Calculated properties

According to DFT-HSE06, HgZn3Te4 (space group I-42m) has a calculated electronic band gap of 1.6 eV.

At the DD-RSH-CAM with spin-orbit coupling level, CuAl<sub>2</sub>Si<sub>2</sub>As<sub>5</sub> (space group #1) shows a calculated electronic band gap of 1.4 eV.

According to DD-r2SCANH with spin-orbit coupling, NaMoO<sub>2</sub>(BrO<sub>4</sub>) (space group #18) has a calculated electronic band gap of 4.7 eV.

At the r2SCAN+rVV10 level, Ba<sub>2</sub>AuP (space group #225) shows a calculated electronic band gap of 0.9 eV.

According to DFT-HSE06, ordered Hg<sub>0.5</sub>Cd<sub>0.5</sub>AsP (space group #21) has a calculated electronic band gap of 0.7 eV.

Experiment gives CdTe (F-43m) a band gap of 1.44 eV (cubic, direct). According to DFT-HSE06, sphalerite-type cadmium(II) telluride has a calculated electronic band gap of 1.6 eV.

According to DFT-HSE06, K2Tl2Al3Si3O12Cl (space group P23) has a calculated electronic band gap of 5.5 eV.

According to DFT-r2SCAN, BeSiAsP (space group Pmm2) has a calculated electronic band gap of 0.9 eV.

According to DFT-r2SCAN, ThIrH (space group #187) has a calculated electronic band gap of 0.0 eV.

At the GW (G0W0 from r2SCAN) level, Ca3Al2Si3O12 (space group Ia-3d) shows a calculated electronic band gap of 8.6 eV.

At the DFT-HSE06 level, Pt<sub>3</sub>HfS<sub>8</sub> (space group #164) shows a calculated electronic band gap of 1.6 eV.

According to r2SCAN+rVV10, CsRb<sub>4</sub>SnP<sub>3</sub> (space group #14) has a calculated electronic band gap of 1.1 eV.

At the DFT-r2SCAN level, MgAl<sub>3</sub>Si<sub>4</sub> (space group #229) shows a calculated electronic band gap of 0.0 eV.

According to DFT-HSE06, La<sub>3</sub>Cu<sub>3</sub>BiSb<sub>3</sub> (space group #5) has a calculated electronic band gap of 0.5 eV.

According to r2SCAN+rVV10, Sr<sub>4</sub>Ga<sub>8</sub>Ge<sub>15</sub> (space group #121) has a calculated electronic band gap of 0.4 eV.

According to G0W0 with spin-orbit coupling, dicalcium diarsenate (space group #74) has a calculated electronic band gap of 3.9 eV.

According to DFT-r2SCAN, BeSnP<sub>2</sub> (space group #156) has a calculated electronic band gap of 0.0 eV.

At the DFT-HSE06 level, Cs<sub>4</sub>Mg<sub>3</sub>Br<sub>4</sub>Cl<sub>6</sub> (space group #139) shows a calculated electronic band gap of 5.0 eV.

According to DD-r2SCANH with spin-orbit coupling, CeZr<sub>2</sub>GeO<sub>8</sub> (space group #121) has a calculated electronic band gap of 3.7 eV.

According to DFT-r2SCAN, DyGa<sub>2</sub>Sn<sub>14</sub> (space group #216) (remark: 4f levels left out) has a calculated electronic band gap of 0.0 eV.

At the DFT-r2SCAN level, V<sub>2</sub>Os<sub>7</sub>C (space group #164) shows a calculated electronic band gap of 0.0 eV.

At the DFT-r2SCAN level, SrHf<sub>2</sub>N<sub>3</sub> (space group #164) shows a calculated electronic band gap of 0.0 eV.

According to DFT-r2SCAN, Hf4ReOsRh2 (space group #123) has a calculated electronic band gap of 0.0 eV.

At the DFT-HSE06 level, CuGaSi<sub>2</sub>As<sub>4</sub> (space group #82) shows a calculated electronic band gap of 1.1 eV.